Calculated properties

Y₃Au₅ in P6̄2m by r²SCAN+SOC (remark: doubtful: it includes the strain energy of another functional's geometry) → formation energy from the elements -0.92 eV atom⁻¹
CrPt₄Cu₃ in C2/m, gold-on-copper substitution (Au_Cu) (next to 4 Cr and 8 Pt), 1 in 12 by AM05 (remark: doubtful: it includes the strain energy of another functional's geometry) → substitution energy E_sub 0.71 eV
Co₂PtCu₂ in C2/m by PBEsol+DMFT → maximum dynamically screened moment of a d shell in the paramagnetic state 1.268 μB, max. instantaneous d moment 1.756 μB
SrRuSi₂ in P2₁/m, (100) surface, 9.0 Å film by mBEEF → WF 2.46 eV
LuScMn₂Ru₂Si₄ in C222 by r2SCAN meta-GGA → magnetization M 0.56 μB per atom
Ti₃Se₅Te in P31m by r²SCAN+D3(BJ) → ρ 5.381 g/cm3, mean nearest-neighbour (NN) spacing 2.558 angstrom, cell length a 6.188 angstrom, lattice parameter c 6.197 angstrom, average distance from Se to its 3 nearest neighbors 2.548 angstrom
MgCu₂In in P6₃/mmc by PET-OMAD-S (machine-learned potential) → formation energy from the elements -0.10 eV atom⁻¹
ordered In₀.₅Al₀.₅Sb in Pm, tin-on-indium substitution (Sn_In) (site 3 of 3), 1 in 12 by HSE06 hybrid DFT → calculated largest E_g near the Fermi energy 0.924 eV, calculated HOMO-LUMO gap 0.000 eV
Ga₆AlP₃As₄ in Cm by r2SCAN meta-GGA → cell length a 6.828 angstrom, b 3.941 angstrom, lattice parameter c 22.66 angstrom
ordered In₀.₅Al₀.₅As₀.₂₅Sb₀.₇₅ in Pm by r²SCAN+rVV10 → calculated largest E_g near the Fermi energy 0.206 eV, calculated HOMO-LUMO gap 0.206 eV
YAuSi in Pnma, (001) surface, 15.4 Å film by mBEEF (remark: doubtful: it includes the strain energy of another functional's geometry) → specific surface energy 1.56 J/m²
BaFe₂Si₂ in I4/mmm, (101) surface, 7.6 Å film by DFT (PBEsol) → magnetization M 0.57 μB per atom
YAlCO in P6₃mc, (112̄0) surface, 3.4 Å film by N12-SX → ionisation energy 3.73 eV
Rb₂HOBr in P2₁/m, (010) surface, 11.0 Å film by DFT (PBEsol) → calculated energy gap 2.99 eV
HfSSe in C2/c, ultrathin sheet, 1 layer by HSE12s → electron affinity (EA) 4.95 eV
Al5PAsSb3 in R3m, Ge substituting for Al (next to 3 P and 1 Sb), 1 in 20 by r2SCAN meta-GGA (remark: doubtful: the moment doesn't fit the electron count, so bands are partly filled on this k-mesh) → total spin moment per cell 0.556 μB, maximum site-projected spin moment 0.091 μB
Ag₁₂AlSn₃ in P4/mmm by HISS+SOC (remark: doubtful) → density of electronic states g(E) within roughly 0.4 eV on either side of the Fermi level 0.227 states/eV per atom
BaLaAuTe₃ in Cmcm, neutral lanthanum-on-gold antisite (La_Au), 36-atom cell by r2SCAN meta-GGA → mean outward relaxation of the nearest neighbours around the defect 0.248 angstrom, maximum host-atom displacement Δr_max 0.327 angstrom
Os₂B₃ in P6₃/mmc, (101̄0) surface, 5.1 Å film by HSE06 hybrid DFT (remark: doubtful) → density of electronic states g(E) within roughly 0.2 eV on either side of the Fermi level 0.277 states/eV per atom
Fe₂Ni₉Cu in P4/mmm, neutral hydrogen interstitial defect (Hᵢ), 48-atom cell, from the pure elements by DFT (PBEsol) → formation energy -0.21 eV
CeTeCl, thin film exposing the (001) face, about 8 Å thick, with S for the outermost Te by PBEsol+SOC → density of electronic states g(E) within roughly 0.2 eV on either side of the Fermi level 2.658 states/eV per atom, maximum site-projected spin moment 0.942 μB, maximum absolute m_orb over all atomic sites 0.999 μB
BaAu₂GaGe in I4̄m2 by DFT (PBEsol) → formation energy from the elements -0.55 eV atom⁻¹
Ti₆RuFe in I4/mmm, (100) surface, 6.3 Å film by DFT (PBEsol) → WF 4.24 eV
YAgAl4Ge2 in R-3m, (10-10) surface, 6.1 Å film by DFT (PBEsol) → density of electronic states g(E) within roughly 0.2 eV on either side of the Fermi level 0.478 states/eV per atom
Au₄Ag₅ in I4/mmm by TASK → density of electronic states g(E) within roughly 0.2 eV on either side of the Fermi level 0.249 states/eV per atom
Ca3Ni2Ga3 in C2/m, (010) surface, 4.1 Å film by HSE06 hybrid DFT (remark: doubtful: it includes the strain energy of another functional's geometry) → specific surface energy 0.86 J/m²
Ir₃RhAl₄ in I4/mmm, (100) surface, 10.6 Å film by r2SCAN meta-GGA → specific surface energy 2.03 J/m²
GeSi₅ in C222, neutral silicon vacancy defect (Vac_Si) (site 1 of 7), 48-atom cell by GFN1-xTB (tight binding) → calculated HOMO-LUMO gap 0.000 eV
AgCu₄Bi in F4̄3m, magnesium-on-silver substitution (Mg_Ag), 1 in 4 by DFT (PBEsol) (remark: doubtful) → density of electronic states g(E) within roughly 0.4 eV on either side of the Fermi level 0.261 states/eV per atom
AgZn₂InTe₄ in I4̄2m, gold-on-zinc substitution (Au_Zn), 1 in 8 by HSE06 hybrid DFT → calculated largest E_g near the Fermi energy 1.188 eV, calculated HOMO-LUMO gap 0.000 eV
YScAgIn in F4̄3m, neutral yttrium-on-indium antisite (Y_In), 32-atom cell by HSEsol → density of electronic states g(E) within roughly 0.4 eV on either side of the Fermi level 0.634 states/eV per atom
TiPt₄Se₅Te₅ in P3m1, neutral titanium self-interstitial (Tiᵢ), 45-atom cell, from the pure elements by rVV10 → formation energy -1.29 eV